With transition-state theory with Eckart tunneling on r2SCAN-D4//ωB97X-D3(BJ), we obtain for the gas-phase ligand exchange Ru(C2H5)Cp(CO)2 + Al(CH3)2Cl → RuCpCl(CO)2 + Al(C2H5)(CH3)2 (remark: not checked against measurements) a log10(k_∞/cm³ molecule⁻¹ s⁻¹) at 100 °C of -33.7, a log10(k_∞/cm³ molecule⁻¹ s⁻¹) at 200 °C of -30.0, a log10(k_∞/cm³ molecule⁻¹ s⁻¹) at 300 °C of -27.5 and a log10(k_∞/cm³ molecule⁻¹ s⁻¹) at 400 °C of -25.7.
With transition-state theory with Eckart tunneling on r2SCAN-D4//ωB97X-D3(BJ), we obtain for SnCl₄ + Zn(C₂H₅)₂ → Sn(C₂H₅)Cl₃ + Zn(C₂H₅)Cl (gas-phase ligand exchange) (remark: not checked against measurements) a log10(k_∞/cm³ molecule⁻¹ s⁻¹) at 100 °C of -16.1, a log10(k_∞/cm³ molecule⁻¹ s⁻¹) at 200 °C of -16.0, a log10(k_∞/cm³ molecule⁻¹ s⁻¹) at 300 °C of -15.8 and a log10(k_∞/cm³ molecule⁻¹ s⁻¹) at 400 °C of -15.7.
Calculations on the gas-phase protolysis RuCp2 + HCl → RuCpCl + CpH with transition-state theory with Eckart tunneling on PW6B95-D3(BJ)//ωB97X-D3(BJ) (remark: the same calculation in ωB97M-V missed its lab check on rates) yield a log10(k_∞/cm³ molecule⁻¹ s⁻¹) at 100 °C of -33.5, a log10(k_∞/cm³ molecule⁻¹ s⁻¹) at 200 °C of -29.0, a log10(k_∞/cm³ molecule⁻¹ s⁻¹) at 300 °C of -26.1 and a log10(k_∞/cm³ molecule⁻¹ s⁻¹) at 400 °C of -24.0.
With transition-state theory with Eckart tunneling on r2SCAN-D4//ωB97X-D3(BJ), we obtain for the gas-phase oxidative addition RhCl(CO)2 + CH3OH → RhH(CH3O)Cl(CO)2 (remark: the same calculation in ωB97M-V missed its lab check on rates; may be far slower at low pressure) a log10(k_∞/cm³ molecule⁻¹ s⁻¹) at 100 °C of -20.9, a log10(k_∞/cm³ molecule⁻¹ s⁻¹) at 200 °C of -19.6, a log10(k_∞/cm³ molecule⁻¹ s⁻¹) at 300 °C of -18.7 and a log10(k_∞/cm³ molecule⁻¹ s⁻¹) at 400 °C of -18.0.
Calculations on the gas-phase reaction Al(CH3)3 + Si(NH2)4 → Al(CH3)2(NH2) + Si(CH3)(NH2)3 (second reactant: a molecular model of an amino group; surface modeled: silicon nitride) with transition-state theory with Eckart tunneling on PBE0-D3(BJ)//ωB97X-D3(BJ) (remark: not checked against measurements) yield a log10(k_∞/cm³ molecule⁻¹ s⁻¹) at 100 °C of -19.7, a log10(k_∞/cm³ molecule⁻¹ s⁻¹) at 200 °C of -18.8, a log10(k_∞/cm³ molecule⁻¹ s⁻¹) at 300 °C of -18.2 and a log10(k_∞/cm³ molecule⁻¹ s⁻¹) at 400 °C of -17.8.
Calculations on the gas-phase ligand exchange AlH(CH3)2 + SiH2Cl2 → Al(CH3)2Cl + SiH3Cl with transition-state theory with Eckart tunneling on ωB97M-V//ωB97X-D3(BJ) (remark: not checked against measurements; overstated, as the saddle lies below the reactants) yield a log10(k_∞/cm³ molecule⁻¹ s⁻¹) at 100 °C of -14.5, a log10(k_∞/cm³ molecule⁻¹ s⁻¹) at 200 °C of -14.5, a log10(k_∞/cm³ molecule⁻¹ s⁻¹) at 300 °C of -14.5 and a log10(k_∞/cm³ molecule⁻¹ s⁻¹) at 400 °C of -14.5.
Calculations on the gas-phase addition WO2Cl2 + H2O → WO(OH)2Cl2 with transition-state theory with Eckart tunneling on CCSD(T)//ωB97X-D3(BJ) (remark: not checked against measurements; may be far slower at low pressure; its basis overbinds saddles with such heavy atoms, so the barrier is probably too low) yield a log10(k_∞/cm³ molecule⁻¹ s⁻¹) at 100 °C of -21.3, a log10(k_∞/cm³ molecule⁻¹ s⁻¹) at 200 °C of -19.9, a log10(k_∞/cm³ molecule⁻¹ s⁻¹) at 300 °C of -18.8 and a log10(k_∞/cm³ molecule⁻¹ s⁻¹) at 400 °C of -18.0.
With transition-state theory with Eckart tunneling on CCSD(T)//ωB97X-D3(BJ), we obtain for the gas-phase reaction of CuI with NH₃ giving the oxidative-addition product CuH(NH₂)I (remark: the same calculation in ωB97M-V missed its lab check on rates; a large T1 diagnostic; needs a change of spin, so may be far slower; may be far slower at low pressure; the pair may be trapped as a complex; a path in another spin may be far faster; its basis overbinds saddles with such heavy atoms, so the barrier is probably too low) a log10 of the high-pressure-limit rate constant (cm³ molecule⁻¹ s⁻¹) for the triplet pathway at 100 °C of -50.9, a log10 of the high-pressure-limit rate constant (cm³ molecule⁻¹ s⁻¹) for the triplet pathway at 200 °C of -42.8, a log10 of the high-pressure-limit rate constant (cm³ molecule⁻¹ s⁻¹) for the triplet pathway at 300 °C of -37.4 and a log10 of the high-pressure-limit rate constant (cm³ molecule⁻¹ s⁻¹) for the triplet pathway at 400 °C of -33.5.
Calculations on TaBr₅ + AlH₃ → TaHBr₄ + AlH₂Br (gas-phase ligand exchange) with transition-state theory with Eckart tunneling on PBE0-D3(BJ)//ωB97X-D3(BJ) (remark: not checked against measurements; in ωB97M-V at 300 °C it's limited by collisions, so only an upper bound; overstated, as the saddle lies below the reactants) yield a log10(k_∞/cm³ molecule⁻¹ s⁻¹) at 100 °C of -9.4, a log10(k_∞/cm³ molecule⁻¹ s⁻¹) at 200 °C of -9.3, a log10(k_∞/cm³ molecule⁻¹ s⁻¹) at 300 °C of -9.3 and a log10(k_∞/cm³ molecule⁻¹ s⁻¹) at 400 °C of -9.3.
Calculations on the vapor-phase conversion of TiF₄ and SiCl₃ into TiF₃ and SiCl₃F by an abstraction mechanism with transition-state theory with Eckart tunneling on PW6B95-D3(BJ)//ωB97X-D3(BJ) (remark: not checked against measurements) yield a log10(k_∞/cm³ molecule⁻¹ s⁻¹) at 100 °C of -18.5, a log10(k_∞/cm³ molecule⁻¹ s⁻¹) at 200 °C of -17.6, a log10(k_∞/cm³ molecule⁻¹ s⁻¹) at 300 °C of -17.0 and a log10(k_∞/cm³ molecule⁻¹ s⁻¹) at 400 °C of -16.5.
With transition-state theory with Eckart tunneling on r2SCAN-D4//ωB97X-D3(BJ), we obtain for Ga(CH₃)₃ + SiH₂Cl₂ → GaH(CH₃)₂ + SiHCl₂CH₃ (gas-phase ligand exchange) (remark: not checked against measurements) a log10(k_∞/cm³ molecule⁻¹ s⁻¹) at 100 °C of -25.7, a log10(k_∞/cm³ molecule⁻¹ s⁻¹) at 200 °C of -23.4, a log10(k_∞/cm³ molecule⁻¹ s⁻¹) at 300 °C of -22.0 and a log10(k_∞/cm³ molecule⁻¹ s⁻¹) at 400 °C of -20.9.
Calculations on the gas-phase abstraction Ir(acac)(CO)2 + Cl → Ir(CH3C(O)CHC(CH2)O)(CO)2 + HCl (acac: acetylacetonate) with transition-state theory with Eckart tunneling on r2SCAN-D4//ωB97X-D3(BJ) (remark: not checked against measurements; the pair may be trapped as a complex) yield a log10(k_∞/cm³ molecule⁻¹ s⁻¹) at 100 °C of -9.4, a log10(k_∞/cm³ molecule⁻¹ s⁻¹) at 200 °C of -9.4, a log10(k_∞/cm³ molecule⁻¹ s⁻¹) at 300 °C of -9.3 and a log10(k_∞/cm³ molecule⁻¹ s⁻¹) at 400 °C of -9.3.
With transition-state theory with Eckart tunneling on ωB97M-V//ωB97X-D3(BJ), we obtain for the gas-phase silylation Co(acac)2 + SiH4 → Co(SiH3)(acac) + Hacac (Hacac: acetylacetone (enol), acac: acetylacetonate) (remark: not checked against measurements) a log10(k_∞/cm³ molecule⁻¹ s⁻¹) at 100 °C of -35.2, a log10(k_∞/cm³ molecule⁻¹ s⁻¹) at 200 °C of -30.3, a log10(k_∞/cm³ molecule⁻¹ s⁻¹) at 300 °C of -27.1 and a log10(k_∞/cm³ molecule⁻¹ s⁻¹) at 400 °C of -24.9.
With transition-state theory with Eckart tunneling on ωB97M-V//ωB97X-D3(BJ), we obtain for the gas-phase reaction Ru(C2H5)Cp(CO)2 + cyclo[NHSiH2NHSiH2] → Ru(NHSiH2NHSiH2CH2CH3)Cp(CO)2 (second reactant: a molecular model of a silazane ring of two Si; surface modeled: silicon nitride) (remark: not checked against measurements; a structure keeps a stray imaginary mode) a log10(k_∞/cm³ molecule⁻¹ s⁻¹) at 100 °C of -46.1, a log10(k_∞/cm³ molecule⁻¹ s⁻¹) at 200 °C of -39.7, a log10(k_∞/cm³ molecule⁻¹ s⁻¹) at 300 °C of -35.6 and a log10(k_∞/cm³ molecule⁻¹ s⁻¹) at 400 °C of -32.6.
Calculations on the gas-phase reaction SnCl₄ + HI → SnCl₃I + HCl with transition-state theory with Eckart tunneling on PBE0-D3(BJ)//ωB97X-D3(BJ) (remark: the same calculation in ωB97M-V missed its lab check on rates) yield a log10(k_∞/cm³ molecule⁻¹ s⁻¹) at 100 °C of -20.8, a log10(k_∞/cm³ molecule⁻¹ s⁻¹) at 200 °C of -19.1, a log10(k_∞/cm³ molecule⁻¹ s⁻¹) at 300 °C of -17.9 and a log10(k_∞/cm³ molecule⁻¹ s⁻¹) at 400 °C of -17.1.
With transition-state theory with Eckart tunneling on r2SCAN-D4//ωB97X-D3(BJ), we obtain for the gas-phase conversion of WF₆ to W(SiCl₃)F₅ via silylation by Si₂Cl₆ with release of SiCl₃F (remark: not checked against measurements) a log10(k_∞/cm³ molecule⁻¹ s⁻¹) at 100 °C of -49.4, a log10(k_∞/cm³ molecule⁻¹ s⁻¹) at 200 °C of -42.2, a log10(k_∞/cm³ molecule⁻¹ s⁻¹) at 300 °C of -37.5 and a log10(k_∞/cm³ molecule⁻¹ s⁻¹) at 400 °C of -34.1.